DFT results

At the DFT-HSE06 level, Al4GaP2As3 (space group I-4m2) shows a V/N of 21.9 Å^3/atom.
At the rVV10 level, ThSe2Cl2 (space group C2/m) (remark: doubtful) shows a reciprocal of the direction-averaged inverse hole effective mass of 1.010 mₑ.
At the vdW-DF3-opt1 level, the (110) Pt6Y2Si surface (space group C2/m) (9.5 Å film) shows an average DOS within approximately ±0.2 eV of the Fermi level of 0.487 states/eV per atom.
According to r2SCAN+rVV10, AlPd2Sr2 (space group Fdd2) has an average DOS within approximately ±0.2 eV of the Fermi level of 0.512 states/eV per atom.
At the DFT-r2SCAN level, a neutral Al-on-Sr antisite in SrAlSiN3 (space group P21) (48-atom cell) shows a mean outward displacement of first-shell atoms from the defect site of 0.014 Å and a maximum host-atom displacement of 0.497 Å.
At the DFT-r2SCAN level, a sheet of MoTe2 (space group P63mc) (2 layers) shows an ionization energy of 5.05 eV. As measured, MoTe2 (P63/mmc) has an ionisation energy of 4.9 eV ((0001) face, photoemission).
At the rigid-ion Morse (force field) level, Ni2ZnBa3O6 (space group C2) shows a Hill shear modulus of 28.22 GPa, an isotropic Young's modulus in the Voigt–Reuss–Hill (VRH) scheme of 75.24 GPa, a maximum zone-centre phonon frequency ω_max of the modelled cell of 708.2 1/cm, a mixing enthalpy with respect to P3121 BaZnO2 and P3121 BaNiO2 of -0.019 meV/atom, a VRH Poisson's ratio of 0.333 and a polycrystalline P-wave velocity of 4.503 km s⁻¹.
According to DFT-r2SCAN, Pt substituting for Cu in NiAs-type SnCu (space group P63/mmc) (1 in 16) has an average DOS within approximately ±0.4 eV of the Fermi level of 0.299 states/eV per atom.
At the DFT-r2SCAN level, GaRh6Sc5 (space group Immm) shows an average DOS within approximately ±0.4 eV of the Fermi level of 0.310 states/eV per atom.
At the PBEsol+U+SOC level, the (11-20) surface of TbGa2 (space group P6/mmm) (8.4 Å film) shows a net spin moment of 2.08 μ_B/atom.
According to DFT (LDA), mitrofanovite Pt3Te4 has an average DOS within approximately ±0.4 eV of the Fermi level of 0.347 states/eV per atom.
According to DFT-r2SCAN, CsBrF2 (space group P63/mmc) has a V/N of 31.0 Å^3/atom.
According to DFT-PBEsol, the (001) CuCo4Se8 surface (space group F-43m) (4.9 Å film) has a work function φ of 4.92 eV.
According to DFT-r2SCAN, the (110) BiAlNi2Ti2 surface (space group I-42d) (4.1 Å film) has a surface energy σ of 1.70 J/m^2.
At the r2SCAN+rVV10 level, PtNiSr6 (space group P312) shows a formation enthalpy of -0.24 eV per atom.
At the r2SCAN+SOC level, the (001) Pt3RhNb surface (space group Cmcm) (7.7 Å film) (remark: doubtful: it includes the strain energy of another functional's geometry) shows a surface energy σ of 2.47 J/m^2.
According to GFN1-xTB (tight binding), a substitutional Ga impurity at the Ge site (site 5 of 5) in germanium carbide (GeC) (space group P3m1) (1 in 15) has a calculated largest E_g near the Fermi energy of 2.900 eV and a calculated HOMO-LUMO gap of 0.000 eV.
At the DFT-HSE06 level, the (001) surface of Au8InSn2 (space group C2/m) (12.9 Å film) shows a work function φ of 4.51 eV.
At the DFT-r2SCAN level, GaZn3Cu4La2 (space group P-4m2) shows an average DOS within approximately ±0.4 eV of the Fermi level of 0.620 states/eV per atom.
According to r2SCAN+SOC, PdLaSiGe (space group Amm2) has an average DOS within approximately ±0.4 eV of the Fermi level of 0.388 states/eV per atom.
According to DFT-PBEsol, the (10-10) surface of Hf3C2N (space group P-3m1) (5.6 Å film) has a work function φ of 4.28 eV.
According to DFT-HSE06, a substitutional Cd impurity at the Zn site (site 2 of 2) in Zn3AuSr2 (space group Fmmm) (1 in 18) has an average DOS within approximately ±0.4 eV of the Fermi level of 0.531 states/eV per atom.
At the DFT-r2SCAN level, a substitutional Zn impurity at the Si site in wurtz-stannite CdCu2SiS4 (1 in 4) shows a unit cell dimension a of 7.615 Å, a unit cell dimension b of 6.481 Å, a unit-cell parameter c of 6.269 Å, an average distance from the dopant site to its 4 nearest neighbors of 2.296 Å and a lattice volume change on a per-atom basis of 1.190 %.
According to r2SCAN+rVV10, the (100) Ni2Pt surface (space group C2/m) (15.4 Å film) has a work function φ of 4.65 eV.
According to DFT-r2SCAN, a neutral Cs-site vacancy in ZnCs2F5 (space group P4/mmm) (32-atom cell, from the pure elements) has a defect formation enthalpy ΔH_f of 6.98 eV.
According to SOGGA, a substitutional Cl impurity at the F site in calcium hexafluorotitanate (CaTiF6) (space group Fm-3m) (1 in 24) (remark: doubtful: it includes the strain energy of another functional's geometry) has a substitutional energy of 2.74 eV.
According to SevenNet-0 (machine-learned potential), a substitutional Cu impurity at the W site in beta-tungsten disilicide (1 in 9) has a substitutional energy of 1.38 eV.
According to HSEsol, neutral interstitial Sn in Sn3TiS8 (space group R-3m) (24-atom cell) (remark: doubtful: the moment doesn't fit the electron count, so bands are partly filled on this k-mesh) has a calculated HOMO-LUMO gap of 0.000 eV, a net spin magnetic moment per cell of 1 μB and a largest local spin magnetic moment μ_spin of 0.565 μB.
According to DFT-PBEsol, a (010)-oriented surface of gallium oxide (Ga2O3) (space group Pbcn) (10.0 Å film) has an ionization energy of 6.74 eV.
At the DFT-HSE06 level, Ge substituting for Li (site 1 of 3) in Li7TaO6 (space group R3) (1 in 14) shows a calculated largest E_g near the Fermi energy of 2.475 eV, a calculated HOMO-LUMO gap of 1.277 eV, a net spin magnetic moment per cell of 1 μB and a largest local spin magnetic moment μ_spin of 0.697 μB.
According to DFT-PBEsol, CuRu2NbTa2 (space group P4mm) has an average DOS within approximately ±0.2 eV of the Fermi level of 0.757 states/eV per atom, a Hill shear modulus of 71.35 GPa, an isotropic Young's modulus in the Voigt–Reuss–Hill (VRH) scheme of 194.1 GPa, a c11 of 355.3 GPa, a c12 of 169.9 GPa and a c13 of 197.7 GPa.
According to DFT-r2SCAN, a neutral Sb-on-As antisite (next to 1 Al and 3 Ga) in Al2Ga2As3Sb (space group P3m1) (32-atom cell, from the pure elements) has a defect formation enthalpy ΔH_f of 0.63 eV.